Computed values

| Formula | Symmetry | Method | Result |
|---|---|---|---|
| BaGd2NiO5 | Immm | r2SCAN+U | density 7.73 g cm⁻³; decomposition energy ΔE_d (compound minus competing phases) -1 meV per atom |
| SrAu2Ga2 | P4/nmm | r2SCAN | density 9.65 g cm⁻³; decomposition energy ΔE_d (compound minus competing phases) -21 meV per atom; cohesive energy 3.50 eV/atom; DOS at E_F 0.41 per eV per atom |
| C5HfZr5 | Cm | r2SCAN | density 7.37 g cm⁻³; decomposition energy ΔE_d (compound minus competing phases) 1 meV per atom; cohesive energy 7.61 eV/atom; DOS at E_F 0.23 per eV per atom |
| Hf4IrTl | P4/mmm | vdW-DF-cx | density 15.26 g cm⁻³; decomposition energy ΔE_d (compound minus competing phases) 26 meV per atom; DOS at E_F 0.63 per eV per atom |
| SbSe6Te2 | C2/m | r2SCAN+rVV10 | density 5.74 g cm⁻³; cohesive energy 2.72 eV/atom; DOS at E_F 0.29 per eV per atom |
| Mg4Se3Te | P-43m | r2SCAN | density 3.42 g cm⁻³; decomposition energy ΔE_d (compound minus competing phases) 21 meV per atom; cohesive energy 3.44 eV/atom |
| TiSi2O6 | C2/c | r2SCAN | density 3.17 g cm⁻³; decomposition energy ΔE_d (compound minus competing phases) 24 meV per atom; cohesive energy 6.55 eV/atom |
| FeMgO6Si2 | C2/c | r2SCAN+U | density 3.47 g cm⁻³; decomposition energy ΔE_d (compound minus competing phases) 32 meV per atom |
| N2TiZr | R-3m | r2SCAN | density 6.43 g cm⁻³; decomposition energy ΔE_d (compound minus competing phases) 60 meV per atom; cohesive energy 6.88 eV/atom; DOS at E_F 0.39 per eV per atom |
| AsSeY2 | R-3m | r2SCAN | density 5.65 g cm⁻³; decomposition energy ΔE_d (compound minus competing phases) -7 meV per atom; cohesive energy 5.40 eV/atom; DOS at E_F 0.34 per eV per atom |
| CdPd3Zr2 | P4/mmm | r2SCAN | density 9.36 g cm⁻³; decomposition energy ΔE_d (compound minus competing phases) 77 meV per atom; cohesive energy 4.71 eV/atom; DOS at E_F 0.67 per eV per atom |
| B2C6Ca | P6/mmm | rev-vdW-DF2 | density 2.16 g cm⁻³; decomposition energy ΔE_d (compound minus competing phases) 37 meV per atom; DOS at E_F 0.06 per eV per atom |